We ran r²SCAN on the (011̄2) surface plane of lithium hydrogen fluoride (LiHF₂) (R3̄m) (outermost layer F, subsurface LiH) and found that its energy of filled surface states above the top of the valence band is 0.13 eV and its half the trace of the surface stress tensor (tensile positive) is 0.1 N/m.
When the Na₅Al₃F₁₄ (100) surface (P4/mnc) (outermost layer 2 Na, subsurface half a plane of F and 2 F) is calculated with r²SCAN, the energy of filled surface states above the top of the valence band is 0.73 eV and the half the trace of the surface stress tensor (tensile positive) is -0.2 N/m.
We ran r2SCAN+U on the (10-14) surface of NiGeO3 (R-3) (ending in O over 2 O) and found that its energy of filled surface states above the top of the valence band is 0.43 eV, its depth of empty surface states below the conduction band minimum is 0.49 eV and its half the trace of the surface stress tensor (tensile positive) is 2.5 N/m.
When the SrCaO₂ (101) surface (I4₁/amd) (outermost layer SrO, subsurface CaO) is calculated with r²SCAN, the energy of filled surface states above the top of the valence band is 0.16 eV, the depth of empty surface states below the conduction band minimum is 1.07 eV and the half the trace of the surface stress tensor (tensile positive) is 1.2 N/m.
When the Na₃MgHP₂O₈ (001) surface (P1̄) (outermost layer half a plane of NaH, subsurface O) is calculated with r²SCAN, the energy of filled surface states above the top of the valence band is 0.26 eV, the depth of empty surface states below the conduction band minimum is 0.69 eV and the half the trace of the surface stress tensor (tensile positive) is 0.8 N/m.
When the LaInF₆ (210) surface (Fm3̄m) (outermost layer F, subsurface F, F, LaInF₂ and F) is calculated with r²SCAN, the energy of filled surface states above the top of the valence band is 2.00 eV, the depth of empty surface states below the conduction band minimum is 0.69 eV and the half the trace of the surface stress tensor (tensile positive) is 1.0 N/m.
When the wurtz-stannite Cu₂FeSiS₄ (120) surface (outermost layer CuS, subsurface SiS and CuS) is calculated with r²SCAN, the energy of filled surface states above the top of the valence band is 0.12 eV, the depth of empty surface states below the conduction band minimum is 0.46 eV and the half the trace of the surface stress tensor (tensile positive) is 0.2 N/m.
We ran r2SCAN+U on the (10-1) surface of BaMoF6 (P-1) (ending in F over F, F and BaMo) and found that its energy of filled surface states above the top of the valence band is 0.38 eV and its half the trace of the surface stress tensor (tensile positive) is 0.8 N/m.